Calculated properties

crystal  case  functional  Bader charge of the reacting Ti atom at the transition state [e]
hydroxylated anatase TiO₂(001) with 4.7 terminal OH/nm²  reaction O-Ti(OtBu)3* + H2O → O-Ti(OH)(OtBu)2* + tBuOH (co-reactant's ligand exchange; following O-H* + Ti(OtBu)4 → O-Ti(OtBu)3* + tBuOH; the grafted Ti is bonded to one O and one OH of the surface), 1.28 nm² cell  r2SCAN+rVV10  2.31